Calculated properties

crystal; symmetry; case; method; share of the ballistic conductance carried by surface states (over 75% of their weight within 5 Å of the surface) [%]
MoP; P-6m2; freestanding 3.02-nm-thick (0001)-oriented thin film, conduction along [11-20] at 300 K, decomposed by atomic-sphere projection, ordered array of 5.5 nitrogen adatoms per nm² on the upper face of 19 atomic layers ending in molybdenum on both sides; r2SCAN meta-GGA; 11